Formula & Theory & Remark & Electron barrier [eV] & Hole barrier [eV] \\
\hline
LaSi on BP(001) & r²SCAN with HSE06 band edges & this method failed a lab check: a barrier's change between two contacts on one III–V crystal; this method failed a lab check: a barrier's change between two nitrides or other such compounds on Si or Ge & 0.933 & 1.01 \\